| compound | space group | system | method | remark | result |
|---|---|---|---|---|---|
| Fe1 Ni5 Pt2 | P4/mmm | - | DFT-LDA | doubtful: it includes the strain energy of another functional's geometry | E_f -0.09 eV/atom |
| Zr3CN | R-3 | -1% biaxial strain in the (0001) plane | DFT (PBEsol) | - | DOS near EF (about ±0.2 eV) 0.709 states/eV per atom; strain energy 3.655 meV atom⁻¹; half-trace of the in-plane stress tensor (compression negative) -4.016 GPa |
| KNbO3 | C2/m | - | DFT (PBE) | - | relative energy vs. the R3m polymorph 71.71 meV atom⁻¹ |
| Cd5S3Se2 | I-4m2 | - | Stillinger-Weber (force field) | - | single-crystal elastic constant C44 41.67 GPa; polycrystalline Poisson's ratio ν (Hill average) 0.237; isotropic aggregate VP 4.529 km/s; isotropic aggregate VS 2.659 km/s; Debye temperature from elastic constants 296.4 K |
| Na1 Sb1 Se1 Te1 | - | atomically thin sheet, uniaxial strain of +1.2% parallel to the shortest primitive vector | DFT (PBEsol) | - | calculated band gap 0.49 eV |
| Mg1 O6 Si2 Zn1 | R3 | lattice parameters set to MgZnGe2O6 values | DFT (PBE) | - | mean NN distance 1.894 Å; mean bond length between the Si site and its 6 nearest neighbours 1.867 Å |
| InAuO | Cmme | at 9 GPa | PBE+D3 | - | calculated band gap 0.00 eV |
| RuCo | R-3m | +1.8% shear strain between [11-20] and [1-100] | SevenNet-l3i5 (machine-learned potential) | not the ground state | strain energy 1.215 meV atom⁻¹; τ_shear 1.729 GPa |
| paraelectric SbSI | - | - | rev-vdW-DF2 | doubtful | directional harmonic mean hole mass ⟨1/mh*⟩⁻¹ 0.594 m_e |
| Ag1 Al1 Cu2 | R3m | under 6 GPa pressure | EAM (force field) | - | cell volume per atom 13.8 Å3/atom |
| ordered Hg0.25Zn0.75Te | Amm2 | - | DFT-LDA | - | directional harmonic mean hole mass ⟨1/mh*⟩⁻¹ 0.126 m_e |
| Pt1 S4 Sn1 | P2/m | - | PBE+D3(BJ) | - | directional harmonic mean hole mass ⟨1/mh*⟩⁻¹ 0.496 m_e; Hill shear modulus 30.11 GPa; Young's modulus E in the Hill approximation 73.83 GPa; polycrystalline Poisson's ratio ν (Hill average) 0.226 |
| Pt1 S4 W1 | P-6m2 | biaxial ε∥ = -2%, (0001) plane | PBE+D3(BJ) | - | perpendicular strain ε⊥ along the (0001) normal 1.324 % |
| Fe1 Mn1 Ni1 | Imm2 | biaxial ε∥ = -2.4%, (001) plane | DFT (PBEsol) | doubtful | average vF 2.186 10⁵ m/s; strain energy 23.58 meV atom⁻¹; half-trace of the in-plane stress tensor (compression negative) -16.04 GPa |
| Al2 As3 In1 | P3m1 | - | DFT (PBE) | - | cell parameter a 4.155 Å; lattice parameter c 10.20 Å; mass density 4.287 g/cc; mean NN distance 2.507 Å |
| Mo2 S6 Zr1 | - | atomically thin sheet, lattice parameters set to ZrSn2S6 values | DFT (PBEsol) | - | DOS near EF (about ±0.2 eV) 0.532 states/eV per atom |